compound	space group	method	result
tetragonal W5V3	P4/mmm	r²SCAN	elastic stiffness C11 454 GPa; elastic stiffness C12 181 GPa; elastic stiffness C13 183 GPa; elastic stiffness C33 462 GPa; elastic stiffness C44 78.9 GPa; elastic stiffness C66 81.8 GPa
orthorhombic In3CsF10	Pmma	r²SCAN	elastic stiffness C11 103 GPa; elastic stiffness C12 -0.1 GPa; elastic stiffness C13 -7.2 GPa; elastic stiffness C22 181 GPa; elastic stiffness C23 52.6 GPa; elastic stiffness C33 97.8 GPa